DFT results

When the etch step (*O)3SiF + HF(g) + H2O(g) → (*O)2SiF2 + *OH + H2O(g) (HF breaking the Si-O back bond, with H2O as the proton's relay) on amorphous SiO2 with a free OH density of 1.4 nm⁻² (cleavage of the 1.66 Å bond of the Si initially coordinated by F at 1.58 Å and O at 1.62, 1.64 and 1.66 Å, cell area 1.45 nm²) is calculated with HSE06-D3(BJ)//r2SCAN+rVV10 (remark: r2SCAN+rVV10 missed its lab check on barriers; a lower adsorbed state, with the proton already passed, may exist; one patch of a glass that a learned potential made; one site of one small amorphous model; the surface is metastable, as it has a lower form), the E_act (adsorbed reactants → TS) is 0.48 eV.

We ran rev-vdW-DF2//r2SCAN+rVV10 on the reaction SiH3* + H* → SiH2* + H2(g) (elimination from an adsorbed fragment; the group's H leaves with the other site's H) at two neighbouring atoms of a step's edge (Si-SiH3 and Si-H) on otherwise H-covered Si(001)-(2×1) with SB steps (nonrebonded) (in-plane supercell area 4.73 nm²) (remark: not checked against measurements) and found that its reaction barrier is 2.38 eV.

When the reaction Hacac → C5H7O2* + H* (by C-H scission; Hacac = acetylacetone (enol)) on bare Co(0001) (0.84 nm² cell) is calculated with r2SCAN+rVV10 (remark: this method missed its lab check on barriers), the surface reaction barrier starting from the adsorbed state is 0.52 eV and the ETS relative to the separated reactants is -0.83 eV.

When the reaction N-H* + HfCpCl3 → N-HfCl3* + CpH (HfCpCl3 = trichloro(cyclopentadienyl)hafnium) on amorphous Si3N4 with 4.3 NH2 and 4.3 NH per nm² (1.16 nm² cell) is calculated with rev-vdW-DF2//r2SCAN+rVV10 (remark: r2SCAN+rVV10 missed its lab check on barriers; its edge-sharing tetrahedra may be unusually reactive; one patch of a glass that a learned potential made; the slab has a lower form), the surface reaction barrier starting from the adsorbed state is 1.66 eV and the ETS relative to the separated reactants is 0.38 eV.

We ran rev-vdW-DF2//r2SCAN+rVV10 on the reaction SiH4(g) → SiH3* + H* (dissociative adsorption; SiH3 goes to the P atom and H to the Ga atom) at two bonded surface atoms (bare Ga and bare P) on pristine (110) facet of GaP (A_cell = 1.25 nm²) (remark: r2SCAN+rVV10 missed its lab check on barriers) and found that its E_act (adsorbed reactants → TS) is 1.13 eV, its TS energy relative to isolated reactants is 0.78 eV, its reverse barrier height is 1.60 eV and its overall energy barrier (largest rise from any state to a subsequent one) is 1.13 eV.

When the reaction RuO4 → RuO3* + O* at a full inhibitor layer of ethanethiol (bound by EtSH → C2H5S* + ½ H2; 6.3 per nm²), less one molecule per cell, on bare Ru(0001) (1.57 nm² cell) is calculated with rev-vdW-DF2//r2SCAN+rVV10 (remark: not checked against measurements; an unconfirmed saddle; its electronic state is in doubt; the inhibitors move aside, over an unknown barrier), the surface reaction barrier starting from the adsorbed state is 0.33 eV.

We ran rev-vdW-DF2//r2SCAN+rVV10 on the reaction CH3* + H* → CH4(g) (recombinative desorption) at two bonded surface atoms (Ge-CH3 and Ge-H) on otherwise hydrogen-covered germanium (110) surface (in-plane supercell area 1.36 nm²) (remark: r2SCAN+rVV10 missed its lab check on barriers; a higher saddle may lie on the way; the surface rearranged as it relaxed) and found that its reaction barrier is 2.27 eV and its Eb,rev referenced to the adsorbed products is 1.82 eV.

We ran HSE06-D3(BJ)//r2SCAN+rVV10 on the reaction SbH3(g) → SbH2* + H* (dissociative adsorption; SbH2 goes to the Si atom and H to the Ge atom) at the two atoms of one dimer (bare Si and bare Ge) on bare silicon (001) wafer surface, 2×1 reconstructed (in-plane supercell area 2.36 nm²) (remark: r2SCAN+rVV10 missed its lab check on barriers; a lower path may exist) and found that its barrier height referenced to the adsorbed state is 0.70 eV, its ETS relative to separated reactants is -0.54 eV and its reverse reaction barrier is 1.84 eV.

When the reaction Ru(dmbd)(CO)3 → Ru(dmbd)(CO)2* + CO* (Ru(dmbd)(CO)3 = tricarbonyl(2,3-dimethylbutadiene)ruthenium) at a full inhibitor layer of trimethoxy(propyl)silane (bound by Si(nPr)(OMe)3 → SiC5H13O2* + CH3O*; 1.7 per nm²) on bare TiN(100) (1.78 nm² cell) is calculated with rev-vdW-DF2//r2SCAN+rVV10 (remark: not checked against measurements; an unconfirmed saddle; its electronic state is in doubt), the surface reaction barrier starting from the adsorbed state is 1.65 eV.

When the etch step *TiF2 + *O + HF(g) + HF(g) → *TiF2-F + *O-H + HF(g) (HF splitting its H-F bond over TiF2 and O, with a second HF as the proton's relay) on fluorinated anatase TiO2(101), with 5.2 terminal F and 5.2 bridging F per nm² (1.16 nm² cell) is calculated with HSE06-D3(BJ)//r2SCAN+rVV10 (remark: not checked against measurements), the E_act (adsorbed reactants → TS) is 1.47 eV, the TS energy relative to isolated reactants is 0.90 eV and the reverse activation barrier with respect to the adsorbed final state is 0.47 eV.

We ran rev-vdW-DF2//r2SCAN+rVV10 on the reaction C5HF6O2* + H* → Hhfac at a full inhibitor layer of hexafluoroacetylacetone (enol) (bound by Hhfac + OH* → C5HO2F6* + H2O; 2.5 per nm²) on a-HfO2 with a surface OH coverage of 6.7 per nm² (in-plane cell area 1.19 nm²) (remark: r2SCAN+rVV10 missed its lab check on layers' densities and losses; one patch of a glass that a learned potential made) and found that its activation energy barrier is 1.59 eV, its energy of reaction to the adsorbed products is 1.57 eV, its reaction energy to the separated products is 1.94 eV and its product desorption energy is 0.38 eV.

When the reaction Hf(OtBu)4 → Hf(OtBu)3* + OtBu* (Hf(OtBu)4 = tetrakis(tert-butoxo)hafnium) on clean Mo(110) (in-plane cell area 1.54 nm²) is calculated with optB88-vdW//r2SCAN+rVV10 (remark: r2SCAN+rVV10 missed its lab check on barriers), the surface reaction barrier starting from the adsorbed state is 0.39 eV and the ETS relative to the separated reactants is -2.43 eV.